{"formula": "Bi₃SbS₃", "sg": "No. 11", "case": "biaxial ε∥ = +2%, (100) plane", "xc": "PET-MAD-S 1.6 (machine-learned potential)", "E(ε) − E(0) [meV/atom]": 2.911, "mean in-plane stress (negative in compression) [GPa]": 0.730}
{"formula": "RhPdAs", "sg": "P4/nmm", "case": "+0.8% uniaxial strain along [100]", "xc": "PET-OMat-S (machine-learned potential)", "E(ε) − E(0) [meV/atom]": 0.421, "uniaxial stress (tension positive) [GPa]": 0.943}
{"formula": "GeSi₅", "sg": "No. 156", "case": "under uniaxial strain of +1.2% in the [112̄0] direction", "xc": "DFT (PBEsol)", "E(ε) − E(0) [meV/atom]": 1.444, "uniaxial stress (tension positive) [GPa]": 1.909}
{"formula": "Mn₂CoInN", "sg": "No. 123", "case": "biaxial ε∥ = +2%, (001) plane", "xc": "DFT (PBEsol)", "remark": "doubtful", "E(ε) − E(0) [meV/atom]": 11.00}
{"formula": "Cs2PoI6", "sg": "Fm-3m", "case": "+4.5% biaxial strain in the (110) plane, other dimensions held", "xc": "optB88-vdW", "E(ε) − E(0) [meV/atom]": 15.97, "mean in-plane stress (negative in compression) [GPa]": 1.024}
{"formula": "Zr₈Fe₃Pt", "sg": "No. 21", "case": "[001]–[010] shear strain: +2.4%", "xc": "MACE-MPA-0 (machine-learned potential)", "E(ε) − E(0) [meV/atom]": 0.752, "shear stress τ [GPa]": 0.525}
{"formula": "Ga₇AlAs₂Sb₆", "sg": "No. 6", "case": "(001) in-plane biaxial strain of +2.4%, no out-of-plane cell relaxation", "xc": "PET-OMAD-S+D3(BJ) (machine-learned potential)", "E(ε) − E(0) [meV/atom]": 11.19, "mean in-plane stress (negative in compression) [GPa]": 2.704}
{"formula": "In₅GaN₂As₄", "sg": "No. 8", "case": "biaxial ε∥ = -2%, (010) plane", "xc": "DFT (PBEsol)", "E(ε) − E(0) [meV/atom]": 6.141, "mean in-plane stress (negative in compression) [GPa]": -2.118}